[DFT-HSE06] CsF6GeNa (P312): volume per atom = 19.3 Å3/atom